Computed values

α-Al2O3 (R-3c), Ir_{i}, ground-state structure at each charge state q by DD-r²SCAN (remark: the supercell may bias an open shell's anisotropy; not checked against measurements) → strain derivative of the defect formation energy, dE_f/dε, for biaxial tension in the (001) plane, q = +2, EF at the VBM -231 meV/%, rate of change of the formation energy with uniaxial-stress tensile strain along [100], q = +2, Fermi energy at the valence band edge, lowest value over orientations -111 meV/%, maximum strain derivative of the defect formation energy over orientations, uniaxial tension along [100], charge state +2, Fermi level at the VBM -62 meV/%
monoclinic HfO2 (P21/c), Lu on Hf's site next to Nb on Hf's site, in its lowest form at each charge by DD-r²SCAN (remark: the supercell may bias an open shell's anisotropy; not checked against measurements) → strain derivative of the defect formation energy, dE_f/dε, for biaxial tension in the (001) plane, q = +1, EF at the VBM -28 meV/%, linear coefficient of E_f(ε) for uniaxial stress in the [100] direction, ε > 0 in tension, charge state +1, εF at the VBM 8 meV/%
α-quartz GeO2 (P3_121), N_{O}–H_{i} pair, ground-state structure at each charge state q by r2SCAN meta-GGA (remark: the supercell may bias an open shell's anisotropy; not checked against measurements) → strain derivative of the defect formation energy, dE_f/dε, for biaxial tension in the (001) plane, q = +1, EF at the VBM 12 meV/%, rate of change of the formation energy with uniaxial-stress tensile strain along [100], q = +1, Fermi energy at the valence band edge, lowest value over orientations -10 meV/%, maximum strain derivative of the defect formation energy over orientations, uniaxial tension along [100], charge state +1, Fermi level at the VBM 14 meV/%
rutile SnO2 (P42/mnm), Sc on Sn's site, in its lowest form at each charge by DD-r²SCAN (remark: the supercell may bias an open shell's anisotropy; not checked against measurements) → slope of the defect formation energy versus biaxial strain in the (001) plane (tensile positive) for charge state 0 -65 meV/%, ∂E_form/∂ε for [100] uniaxial loading with free lateral relaxation, tensile strain positive, charge 0 -13 meV/%
m-ZrO2, F_{O}–Y_{Zr} pair, ground-state structure at each charge state q by HSE06 hybrid DFT (remark: the supercell may bias an open shell's anisotropy; unreliable, as a carrier is only weakly bound; not checked against measurements) → strain derivative of the defect formation energy, dE_f/dε, for biaxial tension in the (001) plane, q = -1, EF at the VBM -154 meV/%, linear coefficient of E_f(ε) for uniaxial stress in the [100] direction, ε > 0 in tension, charge state -1, εF at the VBM -91 meV/%
cubic Y2O3 (Ia-3), N on O's site next to Si on Y's site, in its lowest form at each charge by r2SCAN meta-GGA (remark: the supercell may bias an open shell's anisotropy; not checked against measurements) → minimum dE_f/dε over defect orientations for biaxial tensile strain in the (001) plane, q = +1, EF at the VBM 75 meV/%, biaxial strain coefficient of the defect formation energy ((001) plane, tensile positive), highest value over all orientations, charge state +1, Fermi energy at the valence-band edge 135 meV/%, rate of change of the formation energy with uniaxial-stress tensile strain along [110], q = +1, Fermi energy at the valence band edge, lowest value over orientations 10 meV/%, maximum strain derivative of the defect formation energy over orientations, uniaxial tension along [110], charge state +1, Fermi level at the VBM 70 meV/%
rock-salt TaC (Fm-3m), Ag_{Ta} by r2SCAN meta-GGA (remark: not checked against measurements) → slope of the defect formation energy versus biaxial strain in the (001) plane (tensile positive) -128 meV/%, strain coefficient of the formation energy for uniaxial stress along [100], tension positive -54 meV/%
β-Ga2O3, N_{O}–Sn_{Ga} pair, ground-state structure at each charge state q by DD-r²SCAN (remark: the supercell may bias an open shell's anisotropy; not checked against measurements) → strain derivative of the defect formation energy, dE_f/dε, for biaxial tension in the (001) plane, q = +1, EF at the VBM -169 meV/%, linear coefficient of E_f(ε) for uniaxial stress in the [100] direction, ε > 0 in tension, charge state +1, εF at the VBM -38 meV/%
ordered Hf0.5Zr0.5O2 (Pc), La_{Hf}–Ti_{Hf} pair, alloy with ordered site occupancies, energetically preferred defect structure taken separately for each charge by r2SCAN meta-GGA (remark: the pair may not be bound; the supercell may bias an open shell's anisotropy; not checked against measurements) → strain derivative of the defect formation energy, dE_f/dε, for biaxial tension in the (001) plane, q = -3, EF at the VBM -223 meV/%, linear coefficient of E_f(ε) for uniaxial stress in the [100] direction, ε > 0 in tension, charge state -3, εF at the VBM -9 meV/%
low quartz (SiO2), C_{Si}–S_{O} pair, ground-state structure at each charge state q by DD-r²SCAN (remark: the supercell may bias an open shell's anisotropy; not checked against measurements) → strain derivative of the defect formation energy, dE_f/dε, for biaxial tension in the (001) plane, q = +1, EF at the VBM 3 meV/%, rate of change of the formation energy with uniaxial-stress tensile strain along [100], q = +1, Fermi energy at the valence band edge, lowest value over orientations -54 meV/%, maximum strain derivative of the defect formation energy over orientations, uniaxial tension along [100], charge state +1, Fermi level at the VBM 61 meV/%
sphalerite-type CdTe, Na_{Cd}–v_{Cd} pair, ground-state structure at each charge state q by HSE06 hybrid DFT (remark: the pair may not be bound; not checked against measurements) → minimum dE_f/dε over defect orientations for biaxial tensile strain in the (001) plane, q = -3, EF at the VBM 29 meV/%, biaxial strain coefficient of the defect formation energy ((001) plane, tensile positive), highest value over all orientations, charge state -3, Fermi energy at the valence-band edge 36 meV/%, rate of change of the formation energy with uniaxial-stress tensile strain along [110], q = -3, Fermi energy at the valence band edge, lowest value over orientations 12 meV/%, maximum strain derivative of the defect formation energy over orientations, uniaxial tension along [110], charge state -3, Fermi level at the VBM 19 meV/%
cuprite Cu2O, Cl_{O}–Cl_{O} pair, ground-state structure at each charge state q by DD-r²SCAN (remark: the supercell may bias an open shell's anisotropy; not checked against measurements) → minimum dE_f/dε over defect orientations for biaxial tensile strain in the (001) plane, q = -1, EF at the VBM -4 meV/%, biaxial strain coefficient of the defect formation energy ((001) plane, tensile positive), highest value over all orientations, charge state -1, Fermi energy at the valence-band edge 39 meV/%, rate of change of the formation energy with uniaxial-stress tensile strain along [110], q = -1, Fermi energy at the valence band edge, lowest value over orientations -42 meV/%, maximum strain derivative of the defect formation energy over orientations, uniaxial tension along [110], charge state -1, Fermi level at the VBM 64 meV/%